At the r2SCAN meta-GGA level, Rh (Fm-3m) (under negative hydrostatic pressure) (remark: run without spin, though a magnetic state lies lower at the highest stress) shows a minimum phonon frequency over q-points commensurate with a small supercell at an average linear strain of 6% (excluding acoustic modes at Γ, imaginary given as negative) of 2.30 THz and a minimum phonon frequency over q-points commensurate with a small supercell at an average linear strain of 8% (excluding acoustic modes at Γ, imaginary given as negative) of 1.07 THz.